hydroxylated α-cristobalite SiO2(101) (single silanols, 4.9 OH/nm²), Hf atom (in C7H20HfN3; bonded to 3 N, and to 2 O of the surface) of the adsorbed product of the step O-Hf(NEtMe)3* + MeNH2 → O-Hf(NHMe)(NEtMe)2* + HNEtMe (earlier: Hf(NEtMe)4 binds at O-H and loses NEtMe as HNEtMe), surface coverage 0.61 nm⁻² by r2SCAN+rVV10 (remark: the product may have lower forms) → shortest Hf–N bond length 2.02 Å, maximum Hf–N bond length 2.11 Å, shortest Hf(adsorbate)–O(surface) bond length 1.98 Å, max. Hf-O bond length (adsorbate-substrate) 2.51 Å, height above the topmost non-hydrogen atom of the adsorbate-free surface 1.4 Å
Mo(110)-(2×1)-O (θ = 1/2, 3-fold hollow sites), Hf atom (in C9H17HfN2; bonded to 2 N and 5 C, and to 2 O of the surface) of reacted HfCp(NMe2)3 (split into C9H17HfN2 (on Mo and O) and C2H6N (on Mo)), surface coverage 0.89 nm⁻² by r2SCAN+rVV10 (remark: other products may be lower) → shortest Hf–N bond length 2.07 Å, maximum Hf–N bond length 2.23 Å, shortest Hf–C bond length 2.50 Å, maximum Hf–C bond length 2.61 Å, shortest Hf(adsorbate)–O(surface) bond length 2.13 Å, max. Hf-O bond length (adsorbate-substrate) 2.19 Å